Computed values

crystal, case, theory, remark, result
reaction Si(CH3)3(N(CH3)2)* → Si(CH3)2(N(CH3)2)* + CH3* on Mo(110), -, optB88-vdW//rev-vdW-DF2, the same calculation in rev-vdW-DF2 missed its lab check, activation energy (Ea) relative to the adsorbed reactant state 0.63 eV; ETS relative to the gas-phase reactant -0.54 eV
the reaction SiBrCl3* → SiCl3* + Br* on Si-terminated NbSi2(10-12), -, RPBE//rev-vdW-DF2, not checked against measurements, ΔrE for separately adsorbed species -0.74 eV
amorphous InGaZnO4 quenched at 3 K/ps, "O atom (neighbours Zn at 2.08 Å (which has 4 O), Ga at 2.13 Å (4 O), In at 2.16 Å (6 O), In at 2.17 Å (5 O); 2.52 Å from the defect) at interstitial H (charge -1; as H on metal; nearest metals Ga at 1.6 Å, Zn at 1.8 Å, Zn at 2.5 Å, Ga at 2.6 Å and Zn at 2.7 Å)", r²SCAN, such values missed their lab check; a learned potential made the glass; usually not the lowest form at this charge, electric quadrupole coupling constant C_Q of the O-17 nucleus 4.09 MHz; asymmetry parameter η of the electric field gradient tensor 0.82
pseudomorphic Mo on Al(100), 3 monolayers, r2SCAN+rVV10, -, "electronic work function (EWF) 4.31 eV; d_min(first layer–Al_sub) 2.75 Å; size of the outermost atomic layer's Hirshfeld spin moment, per atom 0.00 μB; top-layer d-band centroid relative to the Fermi energy 0.06 eV"
H* on Ir(111) with 13.6 pre-adsorbed F* per nm², 1.03 nm² cell, optB88-vdW//rev-vdW-DF2, the same calculation in rev-vdW-DF2 missed its lab check on clean surfaces, formation energy referenced to gas-phase H2 -0.41 eV; shift in adsorption energy vs. the clean surface (positive if weaker) 0.06 eV
sinoite (disilicon dinitride oxide), "Si vacancy, net spin 1 μB at charge -1 and 0 μB at charge -2, in a metastable form at charge -2", HISS + one-dimensional multiphonon theory with HSE06 coupling, "one charge is never the lowest (negative U); from an extrapolated curve; other routes probably dominate; such values missed their lab check badly, and real capture can be far faster", "σp (direct multiphonon, 300 K, q = -2) 2.1e-18 cm²"
amorphous HfO2 with 6.7 OH per nm², "reaction [CH3S]* + Hf(NMe2)4 → NMe2* + [CH3S]Hf(NMe2)3 (Hf(NMe2)4 = tetrakis(dimethylamido)hafnium) at a full inhibitor layer of methanethiol (bound by MeSH + OH* → CH3S* + H2O; 3.3 per nm²), less one molecule per cell,, 1.19 nm² cell", r2SCAN+rVV10, not checked against measurements; in the adsorbed product the ligand only bridges to the surface; one patch of a glass that a learned potential made, energy change of reaction from isolated reactants to adsorbed products -1.07 eV
O vacancy near the interface of amorphous HfO2 on monolayer WSe2, "5.0 Å into the amorphous HfO2 from interface 2, at a site bonded to 3 Hf", HSE06+D3(BJ), one site in one model; the defect moves or rebonds away from this site, integrated spin density in charge state +2 0.00 μB; minimum Hf–Hf distance across the vacancy (q = +2) 3.57 Å
CHNH* dissociation to HCN* + H* at the (111) surface of nickel, -, harmonic transition-state theory on rev-vdW-DF2, this method missed its lab check on barriers, "log10 k_fwd (s⁻¹) at 200 °C 3.0; log10 k_fwd (s⁻¹) at 300 °C 4.9; log10 k_fwd (s⁻¹) at 400 °C 6.2; common logarithm of the rate constant of the back reaction in s⁻¹ per site, at 300 °C and unit coverages 1.5"
gaseous Cr(OH)2, name: dihydroxochromium, r2SCAN-D4//ωB97X-D3(BJ), not checked against measurements, VIE 8.31 eV; adiabatic ionization energy (AIE) 7.82 eV; vertical electron affinity (VEA) 0.29 eV; adiabatic electron affinity (AEA) 0.84 eV; first VDE of the corresponding monoanion 1.26 eV
an isolated pair of neutral In atoms, "lowest electronic state found, classical scattering by the repulsive part of the potential, by centre-of-mass energy", scalar-relativistic r2SCAN, not checked against measurements, momentum-transport cross section for collisions at 100 eV 5.44 Å²; momentum-transport cross section for collisions at 300 eV 3.57 Å²; momentum-transport cross section for collisions at 1000 eV 1.99 Å²; momentum-transport cross section for collisions at 3000 eV 1.09 Å²
CH2OH* dissociation to CHOH* + H* at the (0001) surface of ruthenium, -, optB88-vdW//rev-vdW-DF2, the same calculation in rev-vdW-DF2 missed its lab check, activation energy (Ea) relative to the adsorbed reactant state 0.31 eV